Q: What does HSE06 hybrid DFT give for Y2Ag5F12 (space group C2/m)?
A: The high-frequency dielectric constant is 3.01, the index of refraction (n) is 1.73, the double refraction is 0.307, the reflectance in the transparent region below the gap is 0.072 and the electronic polarizability αe is 28.6 Å³ per formula unit.

Task: estimate the r2SCAN meta-GGA result for ordered In₀.₂₅Al₀.₇₅N (space group Cm, monoclinic) (evaluated at temperature T = 600 K).
Answer: 50% quantile of the κL-weighted phonon frequency distribution 99 1/cm and 90% quantile of the κL-weighted phonon frequency distribution 335 1/cm

Q: What does r2SCAN meta-GGA give for ZnS (space group P3m1, trigonal) (evaluated at temperature T = 600 K)?
A: The κL along a in a single 100 nm grain is 6.2 W/mK, the lattice contribution to the thermal conductivity along b within one grain of size 100 nm is 6.2 W/mK and the κL along c in a single 100 nm grain is 5.3 W/mK.

Task: estimate the r2SCAN meta-GGA result for SrAlON (space group Pca2₁, orthorhombic).
Answer: u_rms(O) along a at 298 K 0.131 Å, RMS atomic displacement (O, b axis, 298 K) 0.076 Å, u_rms of O along c at 298 K 0.100 Å, u_rms(N) along a at 298 K 0.068 Å, RMS atomic displacement (N, b axis, 298 K) 0.105 Å and u_rms of N along c at 298 K 0.065 Å

Task: estimate the r2SCAN+rVV10 result for 2H-WS2 (space group P63/mmc).
Answer: heat capacity per unit mass at 300 K 0.255 J/g·K

Q: What does r2SCAN meta-GGA give for Ca₄SmO(BO₃)₃ (space group Cm, monoclinic) (remark: without LO-TO splitting)?
A: The highest-frequency Γ mode without LO–TO splitting is 1350 1/cm.

Task: estimate the r2SCAN meta-GGA result for Pt2Mo-type VNi₂ (space group Immm, orthorhombic).
Answer: Drude plasma frequency 5.4 eV, rms electron speed at EF 0.39 ×10⁶ m/s, spin-summed Fermi-level DOS 0.81 per eV per atom, electron-phonon coupling strength 0.38, λtr 0.44 and phonon energy at which the cumulative transport electron-phonon coupling reaches half its total 24 meV

Q: What does r2SCAN meta-GGA give for CaYAl₃O₇ (space group Cmm2, orthorhombic)?
A: The wavenumber ν̃ of the most intense IR line is 794 1/cm, the IIR of the strongest band is 1057 km/mol, the total IR intensity is 7866 km/mol and the ωLO,max is 968 1/cm.